Simulation summary

Task: estimate the MACE-MPA-0 (machine-learned potential) result for CdS2Sn (space group P4mm) (remark: doubtful: it includes the strain energy of another functional's geometry).
Answer: energy of formation -0.27 eV/atom

Task: estimate the PBEsol result for AsCa3Sb (space group Pm-3m).
Answer: energy of formation -0.91 eV/atom

Q: What does SevenNet-0 (machine-learned potential) give for BaO6SnZr2 (space group P4/mmm)?
A: The energy of formation is -2.78 eV/atom.

Q: What does LDA give for Ge2SbScTe5 (space group P3m1)?
A: The energy of formation is -0.41 eV/atom.

Task: estimate the PBE result for Ga5InN8Sc2 (space group P-42m) (remark: doubtful: it includes the strain energy of another functional's geometry).
Answer: energy of formation -0.76 eV/atom

Task: estimate the PET-OMat-S (machine-learned potential) result for Cu3Ni (space group P4/mmm).
Answer: energy of formation 0.01 eV/atom

Q: What does SevenNet-l3i5 (machine-learned potential) give for RuCo (space group P3m1)?
A: The energy of formation is 0.11 eV/atom.

Q: What does optB86b-vdW give for NiTiTl (space group P-62m) (remark: doubtful: it includes the strain energy of another functional's geometry)?
A: The energy of formation is -0.05 eV/atom.

Task: estimate the PET-OMat-S (machine-learned potential) result for Ir2Pb2Tl (space group P-3m1).
Answer: energy of formation 0.35 eV/atom

Task: estimate the PBEsol result for Li3Sn2Bi2 (space group C2/m).
Answer: energy of formation -0.21 eV/atom

Q: What does SCAN give for WTiSi4 (space group Cmme) (remark: doubtful: it includes the strain energy of another functional's geometry)?
A: The energy of formation is -0.32 eV/atom.

Task: estimate the r2SCAN result for N2TaV (space group Pmm2) (remark: doubtful: it includes the strain energy of another functional's geometry).
Answer: energy of formation -1.31 eV/atom

Q: What does PET-MAD-S 1.6 (machine-learned potential) give for As2GaIn (space group R-3m)?
A: The energy of formation is -0.07 eV/atom.

Task: estimate the SevenNet-0 (machine-learned potential) result for GeHfO4 (space group P2_1).
Answer: energy of formation -2.53 eV/atom

Task: estimate the PBE result for Hf3N8Si3 (space group R-3m).
Answer: energy of formation -1.02 eV/atom

Task: estimate the PET-OMAD-S (machine-learned potential) result for PbSi3Ge4 (space group Pmm2).
Answer: energy of formation 0.12 eV/atom